At the DFT (PBE) level, NiPtV(110) surface (space group Imm2) (8.7 Å film) shows a workfunction of 5.00 eV. At the DFT (PBE) level, Pt12GaGeSn2 (space group I4/mmm) shows a formation energy per atom of -0.36 eV atom⁻¹. According to rev-vdW-DF2, a two-dimensional crystal of PbMgO2 (space group P4mm) (4 layers) (remark: doubtful) has a hole conductivity effective mass (directional harmonic mean) of 1.714 m_0. According to PBE+D3(BJ), Ta substituting for Hf (site 2 of 2) in Hf2ZrSnS8 (space group P2/m) (1 in 4) (remark: doubtful) has a total spin magnetic moment of the cell of 0.237 μB and a maximum local spin moment of 0.103 μB. At the PBE+D3(BJ) level, ZrHfSe4 (space group P-3m1) shows an a of 3.728 Å and a lattice constant c of 12.12 Å. According to PBE0, the V_Li^{×} defect (next to 8 Li) in cubic Li3Sb (32-atom cell) (remark: doubtful: the k-mesh, or the interpolation on it, may be too coarse) has a computed largest energy gap near the Fermi level of 1.265 eV. In the lab, undoped Li3Sb (β, Fm-3m) shows a band gap of 1.25 eV. According to vdW-DF-cx, a two-dimensional crystal of BiScSb2Se2Te4 (remark: doubtful) has an E_vac − E_VBM of 5.54 eV. At the DFT (PBEsol) level, AlGa5Sb6 (space group C222) shows a Voigt–Reuss–Hill shear modulus of 30.78 GPa and an E_Hill of 77.27 GPa.